Relaxed structures from a DFT study of Hf on Ge's site next to Si on Ge's site in GeO2 (P3121)

They can include metastable forms, forms that only their symmetry keeps from distorting, and reference structures, such as a clean host or a free molecule. Many lattices were held, and may come from another functional. Learned potentials proposed many of the starting structures, and made any amorphous part.

A supercell with the defect (40 Ge, 1 Hf, 84 O and 1 Si atoms), relaxed in r2SCAN:
126
Lattice="-2.4936 4.3191 -11.3491 12.4682 -4.3191 0 -9.9746 -8.6383 0" pbc="T T T"
Ge 1.361 -6.286 -11.347
Ge -3.643 -6.207 -11.329
Ge -1.121 -1.942 -11.328
O -9.189 -4.736 -10.864
O -4.267 -4.641 -10.856
O -6.745 -0.381 -10.871
O 3.29 -0.383 -10.882
O 0.76 -4.728 -10.828
O -1.762 -0.405 -10.803
O 8.185 -0.158 -10.722
O 1.199 -7.379 -9.983
O 3.728 -2.971 -9.989
O 1.233 1.291 -9.99
O -3.897 -7.195 -9.892
O -6.294 -2.978 -9.949
O -1.266 -3.006 -9.938
O -3.763 1.244 -9.898
Ge -10.213 -4.364 -9.487
Ge 4.737 -4.302 -9.475
Ge 2.284 -0.016 -9.487
Ge -5.265 -4.302 -9.447
Ge -0.238 -4.328 -9.442
Ge -2.756 -0.069 -9.387
Ge 7.143 0.155 -9.365
O -6.313 -5.614 -8.953
O 3.68 -5.603 -8.965
O 1.25 -1.335 -8.986
O 6.197 -1.272 -8.971
O -1.284 2.953 -8.989
O -1.285 -5.634 -8.93
O -3.769 -1.409 -8.914
O -9.233 -3.936 -8.094
O 0.766 -3.935 -8.055
O 5.759 -3.907 -8.103
O 3.272 0.388 -8.092
O -4.26 -3.985 -8.039
O -1.723 0.329 -8.019
O -1.864 -8.174 -7.937
Ge -6.109 -6.686 -7.576
Ge 3.858 -6.695 -7.602
Ge 1.391 -2.372 -7.576
Ge 6.388 -2.354 -7.597
Ge -1.122 1.91 -7.574
Ge -1.139 -6.645 -7.501
Ge -3.617 -2.447 -7.509
O -4.454 -6.915 -7.051
O -6.942 -2.594 -7.122
O 3.048 -2.609 -7.065
O 8.039 -2.604 -7.071
O 0.548 1.716 -7.092
O 0.524 -6.926 -7.046
O -1.957 -2.671 -7.011
O 0.548 -10.353 -6.186
O 3.045 -6.052 -6.184
O -6.947 -6.015 -6.184
O 0.533 -1.662 -6.218
O 5.565 -1.703 -6.19
O -1.97 -5.935 -6.128
O -4.461 -1.75 -6.136
Ge -8.608 -6.256 -5.69
Ge 1.389 -6.268 -5.667
Ge 6.324 -6.268 -5.698
Ge -3.631 -6.234 -5.656
Ge 8.866 -1.954 -5.664
Ge -1.1 -1.947 -5.658
Ge 3.905 -1.924 -5.694
O 3.22 -9.034 -5.17
O -4.277 -4.69 -5.151
O 0.782 -4.705 -5.17
O 5.721 -4.706 -5.196
O 3.324 -0.341 -5.22
O -1.707 -9.029 -5.148
O -1.756 -0.411 -5.131
O -8.763 -7.339 -4.314
O -3.773 -7.317 -4.282
O 1.197 -7.327 -4.279
O 6.081 -7.348 -4.335
O -1.223 -2.991 -4.256
O 3.732 -2.973 -4.294
O 8.688 -3.023 -4.279
Ge 2.217 -8.658 -3.779
Ge -2.734 -8.634 -3.782
Ge -5.315 -4.299 -3.791
Ge -0.205 -4.323 -3.768
Ge 4.746 -4.307 -3.79
Ge 2.293 0.009 -3.844
Ge 9.698 -4.352 -3.749
O 1.339 -1.393 -3.42
O 1.181 -9.977 -3.278
O -6.304 -5.642 -3.271
O -1.254 -5.626 -3.26
O 3.682 -5.603 -3.282
O 6.206 -1.316 -3.285
O 8.659 -5.654 -3.228
O -6.731 -8.262 -2.412
O -1.745 -8.246 -2.384
O 3.212 -8.248 -2.394
O 0.817 -3.939 -2.391
O 5.788 -3.943 -2.422
O -4.341 -3.793 -2.435
O 10.701 -3.952 -2.348
Si -3.703 -2.376 -1.972
Ge 1.545 -2.391 -1.992
Ge 1.331 -11.013 -1.865
Ge -6.113 -6.71 -1.89
Ge -1.114 -6.697 -1.876
Ge 3.832 -6.686 -1.906
Ge 6.394 -2.385 -1.904
O 3.189 -2.661 -1.457
O -2.178 -2.581 -1.503
O 2.997 -11.253 -1.386
O 5.484 -6.952 -1.41
O -4.447 -6.924 -1.4
O 0.538 -6.949 -1.364
O 8.053 -2.603 -1.388
O 7.991 -6.079 -0.668
O 0.705 -1.645 -0.665
O -4.382 -10.346 -0.492
O 0.515 -10.299 -0.482
O -6.952 -6.058 -0.495
O -1.959 -6.006 -0.5
O 3.021 -6.006 -0.506
Ge 6.368 -6.266 -0.06
Ge -3.617 -6.255 -0.002
Ge 3.928 -1.962 -0.02
Hf -1.121 -1.849 -0.047

A supercell with the defect (88 Ge, 1 Hf, 180 O and 1 Si atoms), relaxed in r2SCAN:
270
Lattice="-7.4809 12.9574 5.6746 -7.4809 -12.9574 5.6746 9.9746 -8.6383 11.3491" pbc="T T T"
O 1.212 -1.349 2.367
O 0.774 -3.972 3.32
O -4.224 -3.913 3.262
O -4.239 4.708 3.28
O -1.83 0.443 3.387
Ge -3.609 -2.356 3.767
Ge 1.374 -2.394 3.779
Ge -1.121 1.979 3.829
Ge -3.617 6.263 3.783
O -4.449 -6.926 4.278
O -1.956 -2.602 4.283
O 3.038 -2.604 4.277
O -4.449 1.712 4.289
O -1.955 -6.041 5.19
O -4.443 -1.696 5.167
O 0.538 -1.699 5.159
O -1.954 2.67 5.21
O -4.45 6.94 5.173
Ge -6.114 -10.592 5.674
Ge -3.621 -6.262 5.677
Ge 1.378 -6.257 5.681
Ge -6.101 -1.939 5.669
Ge -1.118 -1.936 5.675
Ge -3.616 2.386 5.682
Ge -6.107 6.699 5.686
O -6.732 -9.038 6.184
O -1.746 -9.023 6.177
O -4.242 -4.704 6.174
O 0.751 -4.702 6.182
O -6.733 -0.386 6.171
O -1.731 -0.382 6.191
O -4.25 3.937 6.18
O -6.743 8.241 6.208
O -6.27 -11.671 7.052
O -8.764 -7.321 7.064
O -3.79 -7.324 7.066
O 1.214 -7.31 7.076
O -6.269 -2.995 7.062
O -1.285 -3 7.063
O 3.704 -3.001 7.06
O -8.767 1.319 7.066
O -3.78 1.315 7.063
O 1.211 1.322 7.075
O -6.271 5.64 7.076
O -8.751 9.892 7.122
Ge -5.225 -12.983 7.551
Ge -7.734 -8.64 7.569
Ge -2.749 -8.638 7.568
Ge 2.239 -8.638 7.568
Ge -5.24 -4.316 7.567
Ge -0.253 -4.318 7.57
Ge 4.736 -4.321 7.565
Ge -7.736 -0.004 7.561
Ge -2.745 0 7.572
Ge 2.243 -0.001 7.57
Ge -5.244 4.318 7.574
Ge -7.735 8.584 7.625
O -8.767 -9.957 8.083
O -3.781 -9.96 8.064
O 1.189 -9.945 8.068
O -6.274 -5.637 8.066
O -1.287 -5.638 8.069
O 3.701 -5.64 8.067
O -8.77 -1.324 8.063
O -3.781 -1.321 8.066
O 1.207 -1.32 8.067
O -6.287 3.001 8.062
O -1.287 2.996 8.086
O -8.759 7.246 8.086
O -3.778 7.312 8.068
O -9.202 -3.94 8.949
O -11.722 0.384 8.944
O -4.245 -12.579 8.951
O -6.732 -8.253 8.958
O -1.746 -8.252 8.957
O 3.255 -8.26 8.951
O -4.235 -3.936 8.955
O 0.741 -3.93 8.964
O 5.739 -3.936 8.953
O -6.74 0.38 8.956
O -1.749 0.381 8.966
O -9.241 4.662 8.981
O -4.237 4.699 8.963
Ge -6.118 1.938 9.449
Ge -3.618 -11.022 9.452
Ge 1.346 -11.014 9.452
Ge -6.107 -6.697 9.456
Ge -1.119 -6.698 9.458
Ge 3.871 -6.702 9.455
Ge -8.587 -2.382 9.453
Ge -3.615 -2.379 9.458
Ge 1.366 -2.374 9.463
Ge -11.097 1.937 9.454
Ge -1.122 1.933 9.474
Ge -8.604 6.21 9.49
Ge -3.612 6.255 9.461
O 2.996 -11.275 9.95
O -11.787 -2.656 9.902
O -6.925 -2.621 9.949
O -4.45 1.718 9.924
O -1.961 -11.258 9.96
O -6.941 -11.247 9.972
O -9.439 -6.938 9.96
O -4.449 -6.936 9.959
O 0.541 -6.934 9.959
O 5.529 -6.93 9.969
O -1.957 -2.613 9.965
O 3.026 -2.618 9.961
O -9.44 1.701 9.96
O 0.534 1.689 9.981
O -6.94 5.997 9.98
O -1.955 6.013 9.968
O 5.496 -10.401 10.684
O -1.952 -14.661 10.849
O -4.444 -10.343 10.846
O 0.526 -10.333 10.846
O -6.943 -6.025 10.847
O -1.954 -6.023 10.848
O 3.038 -6.026 10.846
O -4.448 -1.701 10.848
O 0.532 -1.691 10.85
O -11.939 2.606 10.842
O -6.944 2.612 10.845
O -4.446 6.938 10.847
O -9.385 -1.699 10.862
O -1.963 2.598 10.866
Ge -3.612 -14.895 11.347
Ge 3.876 -10.585 11.301
Ge -8.601 -6.265 11.348
Ge -3.614 -6.258 11.348
Ge 1.379 -6.261 11.348
Ge -11.05 -1.951 11.339
Ge -6.108 -1.942 11.347
Ge 3.87 -1.941 11.344
Ge -8.604 2.379 11.347
Ge -3.636 2.378 11.331
Ge -6.098 -10.576 11.36
Ge -1.13 -10.577 11.35
Ge 6.335 -6.222 11.36
Ge -1.127 -1.934 11.355
Ge 1.381 2.378 11.357
Ge -1.118 6.682 11.36
O 0.746 -13.344 11.85
O -1.75 -9.019 11.848
O 3.275 -9.026 11.829
O -4.241 -4.704 11.849
O 5.712 -4.656 11.833
O -11.692 -0.402 11.842
O -6.736 -0.388 11.848
O 3.253 -0.381 11.838
O -4.247 3.934 11.846
O -4.24 -13.341 11.851
O -6.732 -9.024 11.858
O -9.224 -4.709 11.851
O 0.753 -4.707 11.853
O -1.758 -0.384 11.863
O 0.731 3.916 11.883
O 8.17 -8.798 11.958
O 1.2 -15.96 12.741
O -1.287 -11.637 12.742
O 3.732 -11.617 12.715
O -8.767 -7.322 12.742
O -3.783 -7.315 12.741
O 1.225 -7.331 12.731
O -11.254 -3.007 12.728
O -6.274 -3 12.739
O -1.283 -2.998 12.743
O 3.691 -2.982 12.747
O -8.774 1.319 12.735
O -3.859 1.293 12.691
O 6.083 -7.206 12.802
O 1.246 1.327 12.752
O -1.283 5.626 12.755
Ge -0.253 -12.957 13.241
Ge 4.74 -12.948 13.231
Ge -7.738 -8.643 13.248
Ge -2.748 -8.634 13.24
Ge 2.268 -8.648 13.221
Ge -10.226 -4.326 13.242
Ge -5.241 -4.32 13.24
Ge -0.249 -4.317 13.241
Ge 4.723 -4.305 13.244
Ge -7.746 -0.006 13.233
Ge -2.798 0.01 13.223
Ge 2.273 0.002 13.243
Ge 7.143 -8.498 13.329
Ge -0.275 4.291 13.272
O -1.286 -14.277 13.741
O 3.698 -14.258 13.744
O -3.776 -9.961 13.731
O 1.23 -9.963 13.726
O 6.192 -9.917 13.735
O -6.278 -5.638 13.74
O -1.281 -5.639 13.739
O -8.778 -1.326 13.737
O -3.797 -1.324 13.745
O 3.68 -5.615 13.752
O 1.228 -1.305 13.753
O -1.317 2.992 13.795
O 3.241 -16.886 14.626
O -4.235 -12.572 14.633
O 0.752 -12.573 14.628
O -6.734 -8.257 14.636
O -1.745 -8.252 14.629
O 3.261 -8.252 14.616
O -9.229 -3.937 14.634
O -4.238 -3.94 14.631
O 0.749 -3.929 14.632
O -6.758 0.386 14.629
O 3.295 0.385 14.623
O -1.84 0.524 14.586
O 0.736 4.691 14.665
Si -1.213 1.946 15.048
Ge 1.346 -19.648 15.147
Ge -1.118 -15.339 15.13
Ge 3.865 -15.33 15.126
Ge -3.613 -11.014 15.127
Ge 1.388 -11.019 15.12
Ge -6.111 -6.698 15.13
Ge -1.119 -6.697 15.131
Ge 3.867 -6.691 15.127
Ge -8.603 -2.381 15.131
Ge -3.618 -2.382 15.134
Ge 1.38 -2.377 15.135
O 0.312 1.735 15.51
O 0.542 -15.578 15.631
O -1.955 -11.251 15.634
O 3.046 -11.257 15.626
O -4.45 -6.933 15.626
O 0.539 -6.932 15.635
O -6.944 -2.617 15.632
O -1.954 -2.605 15.626
O 3.034 -2.621 15.647
O 3.195 2.669 16.374
O 0.513 -18.946 16.527
O -1.952 -14.664 16.519
O 3.033 -14.663 16.521
O -4.455 -10.314 16.499
O 0.556 -10.347 16.511
O -6.942 -6.03 16.526
O -1.958 -6.015 16.516
O 3.033 -6.029 16.523
O -4.45 -1.715 16.529
O 0.538 -1.701 16.52
Ge 1.373 -14.9 17.021
Ge -1.104 -10.572 17.011
Ge -3.618 -6.254 17.013
Ge 1.374 -6.259 17.025
Ge -6.112 -1.943 17.025
Ge -1.119 -1.945 17.024
Hf 1.363 2.47 16.967
O 0.747 -13.345 17.521
O -1.686 -8.992 17.49
O -9.223 -4.717 17.528
O -4.249 -4.706 17.525
O 0.748 -4.704 17.529
O -1.749 -0.391 17.515
O -1.272 -11.631 18.405
O -3.774 -7.322 18.4
O -1.286 -3.004 18.416
Ge -0.244 -12.953 18.917
Ge -2.708 -8.625 18.869
Ge -5.248 -4.323 18.918
Ge -0.256 -4.325 18.92
O -3.675 -10.014 19.299
O -1.283 -14.27 19.416
O -6.282 -5.646 19.418
O -1.295 -5.646 19.41
Ge -3.457 -11.03 20.713
O -4.475 -6.937 21.316

A supercell with the defect (89 Ge, 1 Hf and 180 O atoms), relaxed in r2SCAN:
270
Lattice="-7.4809 12.9574 5.6746 -7.4809 -12.9574 5.6746 9.9746 -8.6383 11.3491" pbc="T T T"
O 1.19 -1.297 2.403
O -4.237 -3.933 3.277
O 0.753 -3.927 3.279
O -1.743 0.394 3.281
Ge -3.677 6.234 3.712
Ge -3.613 -2.378 3.781
Ge 1.372 -2.369 3.782
Ge -1.117 1.947 3.788
O -4.446 -6.934 4.284
O -1.955 -2.615 4.286
O 3.03 -2.609 4.292
O -4.457 1.698 4.284
O -4.457 6.922 5.137
O -1.938 -6.03 5.169
O -4.45 -1.697 5.167
O 0.538 -1.703 5.177
O -1.962 2.617 5.174
Ge -6.107 -10.574 5.676
Ge -3.6 -6.254 5.664
Ge 1.379 -6.257 5.672
Ge -6.111 -1.934 5.664
Ge -1.121 -1.94 5.676
Ge -3.62 2.375 5.674
Ge -6.109 6.7 5.666
O -4.186 -4.673 6.139
O -6.726 -9.015 6.17
O -1.746 -9.024 6.175
O 0.749 -4.704 6.174
O -6.738 -0.384 6.178
O -1.749 -0.386 6.179
O -4.249 3.93 6.171
O -6.732 8.256 6.172
O -6.285 -11.619 7.076
O -8.743 -7.311 7.07
O -3.769 -7.311 7.059
O 1.208 -7.316 7.063
O -6.269 -3.001 7.05
O -1.287 -2.999 7.068
O 3.702 -3.001 7.065
O -8.769 1.318 7.067
O -3.778 1.319 7.07
O 1.208 1.32 7.081
O -6.272 5.647 7.062
O -8.767 9.959 7.066
Ge -5.205 -4.305 7.52
Ge -5.251 -12.942 7.57
Ge -7.703 -8.623 7.577
Ge -2.737 -8.63 7.571
Ge 2.238 -8.637 7.567
Ge -0.254 -4.321 7.565
Ge 4.736 -4.318 7.572
Ge -7.74 -0.004 7.57
Ge -2.752 -0.008 7.57
Ge 2.238 -0.002 7.577
Ge -5.24 4.327 7.565
Ge -7.73 8.641 7.565
O -6.172 -5.693 7.958
O 1.206 -9.958 8.066
O -8.745 -9.934 8.085
O -3.776 -9.947 8.071
O -1.287 -5.64 8.068
O 3.701 -5.639 8.066
O -8.773 -1.328 8.067
O -3.792 -1.329 8.06
O 1.201 -1.322 8.068
O -1.271 2.916 8.097
O -6.274 3.009 8.073
O -8.762 7.319 8.064
O -3.788 7.365 8.073
O -1.714 -8.258 8.949
O -4.243 -3.937 8.943
O -4.223 4.726 8.939
O -4.238 -12.567 8.955
O 3.242 -8.255 8.955
O -6.672 -8.243 8.951
O -9.255 -3.944 8.987
O 0.745 -3.939 8.958
O 5.735 -3.935 8.964
O -1.761 0.331 8.982
O -11.716 0.385 8.954
O -6.737 0.385 8.958
O -9.222 4.703 8.955
Ge -5.931 -6.708 9.37
Ge -3.609 6.282 9.448
Ge -3.616 -11.012 9.459
Ge 1.375 -11.017 9.457
Ge -1.1 -6.701 9.456
Ge 3.866 -6.699 9.456
Ge -8.633 -2.372 9.472
Ge -3.617 -2.384 9.453
Ge 1.368 -2.382 9.456
Ge -11.094 1.94 9.459
Ge -6.109 1.941 9.456
Ge -1.123 1.875 9.499
Ge -8.589 6.257 9.451
O -4.281 -6.974 9.894
O -9.51 -6.936 9.867
O 0.563 -6.938 9.948
O 3.031 -2.612 9.945
O -6.943 -11.256 9.976
O -1.957 -11.253 9.959
O 3.034 -11.254 9.959
O 5.525 -6.947 9.954
O -11.928 -2.607 9.969
O -6.974 -2.627 9.968
O -1.961 -2.626 9.963
O -9.435 1.703 9.96
O -4.449 1.705 9.958
O 0.542 1.662 9.989
O -6.93 6.022 9.953
O -1.955 6.037 9.963
O -6.711 -5.956 10.731
O 0.541 -10.344 10.847
O 5.527 -10.342 10.848
O 3.038 -6.021 10.85
O -4.46 -1.716 10.841
O 0.535 -1.706 10.847
O -11.929 2.618 10.846
O -1.956 -14.6 10.882
O -4.451 -10.339 10.851
O -1.891 -6.021 10.87
O -9.462 -1.668 10.852
O -6.94 2.611 10.851
O -1.955 2.587 10.87
O -4.442 6.937 10.85
Ge -1.119 -10.58 11.347
Ge 3.868 -10.576 11.349
Ge -3.56 -6.267 11.339
Ge 1.377 -6.261 11.349
Ge 6.357 -6.264 11.341
Ge -6.116 -1.958 11.347
Ge -1.124 -1.943 11.348
Ge 3.858 -1.941 11.34
Ge -1.114 6.707 11.349
Ge -3.616 -14.889 11.358
Ge -6.107 -10.579 11.364
Hf -8.535 -6.157 11.352
Ge -11.121 -1.902 11.361
Ge -8.601 2.378 11.35
Ge -3.622 2.373 11.356
Ge 1.379 2.376 11.359
O 8.232 -9.022 11.85
O -4.19 -4.716 11.848
O 5.709 -4.714 11.833
O 3.237 -0.386 11.848
O -11.745 -0.336 11.833
O -4.244 3.931 11.849
O -4.254 -13.338 11.854
O 0.753 -13.34 11.856
O -6.741 -9.037 11.891
O -1.742 -9.025 11.851
O 3.241 -9.022 11.851
O 0.754 -4.705 11.852
O -6.732 -0.403 11.858
O -1.75 -0.387 11.851
O 0.75 3.931 11.855
O -9.272 -4.476 11.969
O 1.212 -15.953 12.75
O -1.285 -11.638 12.74
O 3.701 -11.636 12.739
O -3.773 -7.323 12.728
O 1.204 -7.322 12.737
O 6.199 -7.313 12.74
O -6.269 -3.041 12.722
O -1.286 -3 12.741
O 3.66 -3.015 12.716
O -8.764 1.317 12.74
O -3.793 1.312 12.745
O -1.279 5.642 12.736
O -8.728 -7.382 12.843
O -11.372 -2.887 12.802
O 1.217 1.327 12.757
Ge -0.255 -12.958 13.244
Ge 4.735 -12.956 13.238
Ge -2.744 -8.642 13.241
Ge 2.239 -8.64 13.242
Ge 7.232 -8.634 13.241
Ge 4.676 -4.352 13.205
Ge -5.219 -4.348 13.223
Ge -0.254 -4.322 13.239
Ge -7.733 -0.002 13.244
Ge -2.751 -0.003 13.243
Ge 2.245 -0.001 13.245
Ge -0.253 4.319 13.244
Ge -7.723 -8.707 13.319
Ge -10.315 -4.179 13.33
O -1.286 -14.279 13.747
O 3.704 -14.28 13.734
O -3.777 -9.963 13.741
O 1.202 -9.96 13.736
O 6.197 -9.954 13.741
O -6.268 -5.673 13.71
O 3.658 -5.677 13.72
O -1.289 -5.639 13.742
O -3.782 -1.327 13.739
O 1.203 -1.314 13.744
O -1.289 3.001 13.744
O -8.766 -1.319 13.757
O 3.246 -16.894 14.634
O -4.234 -12.577 14.637
O 0.745 -12.574 14.636
O -1.745 -8.254 14.633
O 3.235 -8.267 14.64
O 5.649 -3.96 14.608
O -4.249 -3.944 14.63
O 0.744 -3.934 14.63
O -6.729 0.383 14.633
O -1.746 0.384 14.63
O 3.257 0.38 14.63
O 0.748 4.703 14.634
O -6.688 -8.303 14.682
O -9.314 -3.874 14.739
Ge 1.373 -19.656 15.134
Ge -1.12 -15.338 15.138
Ge 3.87 -15.336 15.128
Ge -3.612 -11.019 15.134
Ge 1.372 -11.017 15.128
Ge -6.103 -6.715 15.128
Ge -1.121 -6.698 15.133
Ge 3.858 -6.707 15.132
Ge -3.617 -2.388 15.128
Ge 1.365 -2.378 15.131
Ge -1.12 1.939 15.132
Ge -8.604 -2.339 15.178
O 0.537 -15.573 15.646
O -1.953 -11.254 15.638
O 3.032 -11.253 15.626
O -4.439 -6.917 15.625
O 0.538 -6.935 15.635
O -6.943 -2.609 15.649
O -1.959 -2.623 15.632
O 3.022 -2.617 15.632
O 0.538 1.701 15.635
O 0.535 -18.977 16.521
O -1.961 -14.664 16.524
O 3.033 -14.644 16.506
O -4.448 -10.339 16.521
O 0.544 -10.338 16.52
O -6.94 -6.013 16.503
O -1.95 -6.02 16.525
O 3.031 -6.025 16.523
O -4.442 -1.708 16.522
O 0.532 -1.703 16.521
O 3.033 2.613 16.521
Ge 1.382 -14.892 17.027
Ge -1.115 -10.573 17.024
Ge -3.61 -6.254 17.024
Ge 1.372 -6.26 17.025
Ge -6.098 -1.937 17.035
Ge -1.126 -1.943 17.022
Ge 1.374 2.379 17.023
O 0.754 -13.341 17.545
O -1.745 -9.018 17.522
O -9.21 -4.697 17.54
O -4.238 -4.701 17.528
O 0.747 -4.704 17.525
O -1.747 -0.385 17.521
O -1.275 -11.623 18.422
O -3.781 -7.318 18.412
O -1.289 -3 18.415
Ge -0.268 -12.963 18.921
Ge -2.745 -8.636 18.914
Ge -5.239 -4.321 18.92
Ge -0.253 -4.318 18.916
O -1.348 -14.264 19.372
O -3.777 -9.957 19.415
O -6.274 -5.64 19.416
O -1.285 -5.639 19.417
Ge -3.611 -11.018 20.806
O -4.45 -6.935 21.312
